Calculated properties

RPBE run on TmMg7 in Cmcm, (001) surface (remark: on (001), next to Mg and Tm) finished: DFT-RPBE energy of side-by-side H2 dissociation products = -0.94 eV
r²SCAN+rVV10 run on In4CdAs4Se in R3m, no. 160 finished: mass density = 5.59 g/cc, E_compound − E_competing phases = 8 meV atom⁻¹, cohesive energy of the solid = 3.10 eV per atom
r²SCAN+U run on α-PbO2-type manganese(II) fluoride finished: shear modulus μ = 25 GPa, Young's modulus = 69 GPa [expt.: MnF2 (rutile, P42/mnm): shear modulus = 29.99 GPa (293 K, Hill average of single-crystal constants, pulse ultrasonic)]
r²SCAN run on Nb2TiC2 in C2/c, no. 15, single hydrogen impurity atom finished: C-site substitutional solution enthalpy of H = 0.34 eV, heat of solution of hydrogen on the carbon sublattice at the solubility limit = 1.24 eV, misfit volume of substitutional hydrogen on the carbon sublattice = -3.0 Å3